First-principles data

Calculations on 1/4 ML N on Pt(111) with r²SCAN+rVV10 (remark: the program warned about an electronic state; the added element's arrangement is assumed) yield a mean d-band energy of surface-layer Pt relative to the Fermi energy of -2.73 eV.